First-principles data

BiCa$_2$O$_6$Ta (Amm2, #38)
functional: MACE-MPA-0+D3(BJ) (machine-learned potential)
remark: without LO-TO splitting
highest zone-center phonon: 854 cm⁻¹

CdTa (Cmme, #67)
functional: MACE-MPA-0 (machine-learned potential)
remark: without LO-TO splitting
highest zone-center phonon: 132 cm⁻¹

B$_4$InMg (P6/mmm, #191)
functional: PET-MAD-S 1.6 (machine-learned potential)
remark: doubtful: it relaxed to a cell whose proportions differ from the given one's by over 8%; without LO-TO splitting
highest zone-center phonon: 773 cm⁻¹

AsO$_4$Sc$_4$ (I4/m, #87)
functional: MACE-MPA-0 (machine-learned potential)
remark: without LO-TO splitting
highest zone-center phonon: 403 cm⁻¹

BiNb$_2$O$_6$ (C2/m, #12)
functional: MACE-MPA-0 (machine-learned potential)
remark: without LO-TO splitting
highest zone-center phonon: 623 cm⁻¹

Au$_2$K$_3$NaSb$_2$ (Pm, #6)
functional: SevenNet-0 (machine-learned potential)
remark: without LO-TO splitting
highest zone-center phonon: 172 cm⁻¹

Hg$_3$Rb$_2$S$_8$Ti$_2$ (P-1, #2)
functional: PBEsol
remark: without LO-TO splitting
highest zone-center phonon: 437 cm⁻¹

NaSbTe$_2$ (C2/c, #15)
functional: PBEsol
remark: without LO-TO splitting
highest zone-center phonon: 181 cm⁻¹

GaSSe (Pmna, #53)
functional: PET-MAD-S 1.6 (machine-learned potential)
remark: without LO-TO splitting
highest zone-center phonon: 401 cm⁻¹

InMnRh$_2$ (P4/mmm, #123), +1% biaxial strain in the (001) plane
functional: r²SCAN
remark: without LO-TO splitting
highest zone-center phonon: 243 cm⁻¹

Fe$_6$GaGe$_2$ (P-62m, #189)
functional: r²SCAN
remark: doubtful: it relaxed to a cell whose proportions differ from the given one's by over 8%; without LO-TO splitting
highest zone-center phonon: 267 cm⁻¹

Ta4IrMg3 (Pmmm)
functional: SevenNet-0 (machine-learned potential)
remark: without LO-TO splitting
highest zone-center phonon: 272 cm⁻¹

As$_2$Au$_5$Sn (Immm, #71)
functional: MACE-MPA-0 (machine-learned potential)
remark: doubtful: it relaxed to a cell whose proportions differ from the given one's by over 8%; without LO-TO splitting
highest zone-center phonon: 134 cm⁻¹

Pb$_3$Se$_9$SrTa$_2$ (P-3m1, #164)
functional: MACE-MPA-0 (machine-learned potential)
remark: without LO-TO splitting
highest zone-center phonon: 258 cm⁻¹

CCd$_2$LaOs$_2$ (P4/mmm, #123)
functional: LDA
remark: without LO-TO splitting
highest zone-center phonon: 478 cm⁻¹

Pd$_4$TaV$_3$ (Pmm2, #25)
functional: PET-OMat-S (machine-learned potential)
remark: without LO-TO splitting
highest zone-center phonon: 276 cm⁻¹